Q: What does mBJ give for CaBa2Te3 in P-3m1, No. 164?
A: The conduction-band effective mass is 0.44 m_0.

Q: What does DFT-r2SCAN give for AlYLi2Se2S2 in C2, No. 5?
A: The conduction-band effective mass is 0.84 m_0.

Q: What does DFT-PBEsol give for Cs4HCl2Br in P2/m, No. 10 (remark: doubtful)?
A: The conduction-band effective mass is 0.67 m_0.

Q: What does DFT-HSE06 give for MnFr2I6 in Fm-3m, No. 225?
A: The conduction-band effective mass is 0.39 m_0.